DFT results

PET-OMat-S (machine-learned potential) gives the Bi_Ca[0] defect (9-fold site) in Ca5Si2Bi [Fmmm] (32-atom cell, from the pure elements) a ΔEf of 0.95 eV. LAK gives Hf3Ta3Ir10 [P2/m] a DOS within ~0.4 eV of EF of 0.407 states/eV per atom. HSE06 predicts that the Sb_Ga[0] defect (site 6 of 7) in Ga7As2Sb5 [Cm] (42-atom cell) has a computed energy separation between the highest filled and lowest empty states of 0.000 eV, a net spin magnetic moment per cell of 0.000 μB and a maximum local spin moment of 0.000 μB. MVS predicts that the Se_Sb defect (next to 3 Al, 1 In and 2 Sb) in In2AlSb3 [P1] (1 in 18) has a DOS within ~0.4 eV of EF of 0.324 states/eV per atom.